Simulation summary

r²SCAN predicts that Ca₉Ru₂O₉(001) surface [I4/mmm] has a surface energy of 0.8 J/m2.
r2SCAN+D4 gives Lu₂YC [P6₃mc] an elongation of the equilibrium shape of 1 and a flatness of the equilibrium shape of 1.1.
r²SCAN gives Be₂BO₂(BO₃) [Ima2] a mean surface energy of the equilibrium shape of 1.21 J/m², a flatness of the equilibrium shape of 1.02 and a formation energy of a 5 nm particle of -2.673 eV per atom.
HSE06+D3 predicts that CaCdIn(OH)S₃ [P3m1] has a computed band gap of 1.5 eV.
r2SCAN+rVV10 gives Na₂Ba₂Te₃ [I2₁3] a density of 4.51 g/cm³ and a cohesive energy of 3.58 eV/atom.
r²SCAN predicts that Ta₃Au₂C₂ [P6₃/mmc] has a net moment of 0.0 μB/atom.
DD-RSH-CAM, as a correction to r2SCAN+rVV10 gives CaLa₄Si₃O₁₃(0001) surface [P3̄] an ionisation energy by DD-RSH-CAM of 6.92 eV and an electron affinity by DD-RSH-CAM of -1.05 eV.
r2SCAN+rVV10 gives GeSb₇Te₄ [P3̄m1] a net moment of 0.0 μB/atom.
r²SCAN gives Co₂ZnGa [I4/mmm] a density of 8.92 g/cm³, an energy above competing phases of 50 meV/atom, a cohesive energy of 3.49 eV/atom and a states at Fermi level of 0.54 per eV per atom.
r2SCAN-L predicts that Ru₂NbGe [I4/mmm] has a computed band gap of 0.0 eV.
r²SCAN gives IrSiTe [Pbca] a shear modulus of 99 GPa and a Young's modulus of 243 GPa.
HSE06 gives K₂TiO₂(O₂) [Cmcm] a computed band gap of 4.2 eV.